According to DFT-PBE, ZnHg2S2Se [P1] has an energy of mixing from Hg3S2Se and Zn3S2Se in the Cm structure of 10.47 meV/atom.
At the DFT-PBEsol level, Zn3Hg3S4Se2 [P1] shows an energy of mixing from Hg3S2Se and Zn3S2Se in the Cm structure of 18.04 meV/atom.